DFT results

[TM] NbTa2Hf3N6 (P3m1) (remark: doubtful: it includes the strain energy of another functional's geometry): formation enthalpy = -1.51 eV atom⁻¹
[M11] YAlCO (R-3m): calculated minimum direct energy gap = 7.022 eV
[DFT-HSE06] Ru2CuNi2Co2 (Pm): calculated bandgap energy = 0.00 eV
[PET-OMat-S (machine-learned potential)] Mn2PbN3 (Cmcm): lowest optical-branch frequency at the BZ center (negative for an imaginary mode) = -69.21 cm^-1
[HSE03] SnCdBr6 (P3): calculated bandgap energy = 1.29 eV
[DFT-r2SCAN] NiRu9 (P-6m2), -2.4% (0001) biaxial strain: average volume per atom = 12.9 Å3/atom
[PET-OMat-S (machine-learned potential)] Ag2SbInTe4 (C2): lowest optical-branch frequency at the BZ center (negative for an imaginary mode) = 21.39 cm^-1
[GLLB-SC] SnHf2Se6 (C2/m): calculated bandgap energy = 0.95 eV
[PET-OMat-S (machine-learned potential)] CuKH3 (I4/mmm): average volume per atom = 12.2 Å3/atom
[DFT-PBEsol] AuCuK2F6 (I4/mmm): calculated bandgap energy = 0.00 eV
[PBEsol+DMFT] VCu2Te3Se (Cm): calculated bandgap energy = 0.00 eV
[PET-OMat-S (machine-learned potential)] Fe2TiSr3O9 (P4/mmm), +1.6% [110] uniaxial strain, lateral dimensions fixed: strain energy per atom = 2.464 meV/atom, uniaxial tensile stress (negative in compression) = 4.000 GPa